DFT results

Within r2SCAN, Fe on the Al site in Y₃AlO (space group #166) (substituted fraction x = 1/7) is found to have a near-Fermi-level density of states (DOS, window half-width ≈ 0.4 eV) of 0.537 states/eV per atom, a spin polarization near the Fermi level of -6.21 % and a maximum local spin moment of 3.097 μB.
Within GFN1-xTB (tight binding), Zn substituting for B (next to 3 N) in B5N4As (space group Imm2) (10% Zn) is found to have a near-Fermi-level density of states (DOS, window half-width ≈ 0.4 eV) of 0.029 states/eV per atom.
Ti₁₂ZnSn₃ (space group #229) was studied in r2SCAN, where its near-Fermi-level density of states (DOS, window half-width ≈ 0.4 eV) equals 1.274 states/eV per atom and its alloy formation enthalpy from the Pm-3m parent compounds Ti₃Sn and Ti₃Zn equals 3.697 meV/atom.
Within r2SCAN, NiCo2O4 (space group I41/amd) is found to have a near-Fermi-level density of states (DOS, window half-width ≈ 0.4 eV) of 0.415 states/eV per atom, a spin polarization near the Fermi level of -99.21 % and a maximum local spin moment of 1.541 μB.
Sc₂RuAl₃ (space group #194) was studied in vdW-DF-cx, where its near-Fermi-level density of states (DOS, window half-width ≈ 0.4 eV) equals 0.638 states/eV per atom.
Sc4Rh2NiGa (space group R-3m) was studied in r2SCAN, where its near-Fermi-level density of states (DOS, window half-width ≈ 0.4 eV) equals 0.550 states/eV per atom.
Within r2SCAN, ε-Fe₅Al₈ is found to have a near-Fermi-level density of states (DOS, window half-width ≈ 0.4 eV) of 0.352 states/eV per atom, a spin polarization near the Fermi level of -36.51 % and a maximum local spin moment of 2.149 μB.
A neutral Ru vacancy in RuRh2Pt6 (space group C2/m) (36-atom cell) was studied in HSE06, where its near-Fermi-level density of states (DOS, window half-width ≈ 0.4 eV) equals 1.021 states/eV per atom.
Within r2SCAN+D4, AgCuPS₄ (space group #82) is found to have a near-Fermi-level density of states (DOS, window half-width ≈ 0.4 eV) of 0.554 states/eV per atom.
Within HSE06, CoPtNi₂ (space group #139) (remark: doubtful: the cell isn't fully relaxed) is found to have a near-Fermi-level density of states (DOS, window half-width ≈ 0.4 eV) of 0.487 states/eV per atom, a spin polarization near the Fermi level of -63.76 % and a maximum local spin moment of 2.142 μB.
Pd on the Au site (next to 11 Au and 1 Ti) in TiAu₈ (space group #139) (substituted fraction x = 1/24) was studied in LDA, where its near-Fermi-level density of states (DOS, window half-width ≈ 0.4 eV) equals 0.709 states/eV per atom.
A neutral Cu-on-Ti antisite defect (next to 5 Al, 7 Cu and 4 Ti) in TiCuAl (space group #38) (36 atoms/cell) was studied in r2SCAN, where its near-Fermi-level density of states (DOS, window half-width ≈ 0.4 eV) equals 0.536 states/eV per atom, its spin polarization near the Fermi level equals -3.23 %, its net spin magnetic moment per cell equals 12.86 μB and its maximum local spin moment equals 1.166 μB.
A neutral C interstitial in Sc₄Ru₃Co (space group #139) (32 atoms/cell) was studied in r2SCAN+rVV10+SOC (remark: doubtful), where its near-Fermi-level density of states (DOS, window half-width ≈ 0.4 eV) equals 0.630 states/eV per atom.
Within r2SCAN+rVV10, a neutral Pt vacancy (site 3 of 5) in TaFePt14 (space group P4/mmm) (32-atom cell) is found to have a near-Fermi-level density of states (DOS, window half-width ≈ 0.4 eV) of 0.990 states/eV per atom, a spin polarization near the Fermi level of -4.69 % and a maximum local spin moment of 3.583 μB.
NiAs-type AlP was studied in r2SCAN, where its near-Fermi-level density of states (DOS, window half-width ≈ 0.4 eV) equals 0.150 states/eV per atom.
Within LDA, Mo on the Pt site in L12 PtCu₃ (substituted fraction x = 1/8) is found to have a near-Fermi-level density of states (DOS, window half-width ≈ 0.4 eV) of 0.517 states/eV per atom.
A neutral O vacancy (1-fold site) in BaScV2O8 (space group P-3m1) (36-atom cell) was studied in r2SCAN+rVV10, where its near-Fermi-level density of states (DOS, window half-width ≈ 0.4 eV) equals 0.408 states/eV per atom, its spin polarization near the Fermi level equals -22.39 %, its net spin magnetic moment per cell equals 0.950 μB and its maximum local spin moment equals 0.147 μB.
A neutral Pt vacancy in TiPtPd (space group Pnma) (24-atom cell) was studied in HSE06, where its near-Fermi-level density of states (DOS, window half-width ≈ 0.4 eV) equals 0.484 states/eV per atom.
Within LDA, Al on the Sn site (6-fold site) in CuCo₂Sn₂ (space group #51) (12.5% Al substitution) is found to have a near-Fermi-level density of states (DOS, window half-width ≈ 0.4 eV) of 0.751 states/eV per atom, a spin polarization near the Fermi level of -6.65 %, a net spin magnetic moment per cell of 1.47 μB and a maximum local spin moment of 0.238 μB.
Within LDA, Ir₈Mg₅CdSi₂ (space group #38) is found to have a near-Fermi-level density of states (DOS, window half-width ≈ 0.4 eV) of 0.418 states/eV per atom.
Within PBEsol, a neutral Zr-on-In antisite defect in ZrIn₂Al (space group #139) (36 atoms/cell) is found to have a near-Fermi-level density of states (DOS, window half-width ≈ 0.4 eV) of 0.399 states/eV per atom.
Ti₃Ta₃Ge₄ (space group #38) was studied in PBEsol, where its near-Fermi-level density of states (DOS, window half-width ≈ 0.4 eV) equals 0.398 states/eV per atom.
Ag on the Ir site in BaIrNiSi₂ (space group #119) (substituted fraction x = 1/5) was studied in vdW-DF, where its near-Fermi-level density of states (DOS, window half-width ≈ 0.4 eV) equals 0.547 states/eV per atom.
The neutral Zn vacancy (next to 2 Ni and 9 Zn) in NiZn₆ (space group #63) (28 atoms/cell) was studied in GAM, where its near-Fermi-level density of states (DOS, window half-width ≈ 0.4 eV) equals 0.311 states/eV per atom.
Within PBEsol, Pt substituting for Ni (next to 10 Cu and 2 Ni) in Ni5Cu7 (space group C2/m) (1 in 15) is found to have a near-Fermi-level density of states (DOS, window half-width ≈ 0.4 eV) of 1.152 states/eV per atom, a spin polarization near the Fermi level of -4.93 % and a maximum local spin moment of 0.074 μB.
Sr₃Mg₂ (space group #123) was studied in r2SCAN-L, where its near-Fermi-level density of states (DOS, window half-width ≈ 0.4 eV) equals 1.008 states/eV per atom.
The neutral O vacancy in Zr₃GaO (space group #63) (30 atoms/cell) was studied in PBEsol, where its near-Fermi-level density of states (DOS, window half-width ≈ 0.4 eV) equals 0.680 states/eV per atom.
Within HSE12s, ZrTiNbN3 (space group C2/c) is found to have a near-Fermi-level density of states (DOS, window half-width ≈ 0.4 eV) of 0.336 states/eV per atom.
Within PBEsol, a neutral Y-on-Sn antisite defect in YAlSn₂ (space group #123) (32 atoms/cell) is found to have a near-Fermi-level density of states (DOS, window half-width ≈ 0.4 eV) of 0.500 states/eV per atom.
Ag₄Cu₃ (space group #160) was studied in N12, where its near-Fermi-level density of states (DOS, window half-width ≈ 0.4 eV) equals 0.261 states/eV per atom.
Ag on the Au site (next to 2 Au, 2 In and 3 Sn) in Au₄InSn₂ (space group #55) (substituted fraction x = 1/16) was studied in HSE06 (remark: doubtful), where its near-Fermi-level density of states (DOS, window half-width ≈ 0.4 eV) equals 0.273 states/eV per atom.
Within r2SCAN+SOC, Zn on the Ga site in Cr₆GaGe (space group #200) (substituted fraction x = 1/4) is found to have a near-Fermi-level density of states (DOS, window half-width ≈ 0.4 eV) of 0.689 states/eV per atom.